First-principles data

adsorbed layer of atomic nitrogen on the Sc-terminated ScSi(010) surface, axes c < a < b, 5.2 N atoms/nm² by r2SCAN+rVV10 on rescaled rev-vdW-DF2 geometries (remark: the same calculation in rev-vdW-DF2 missed its lab check on pure metals) => reaction energy per N atom for NH3(g) → N* + 3/2 H2(g), negative if exothermic -0.07 eV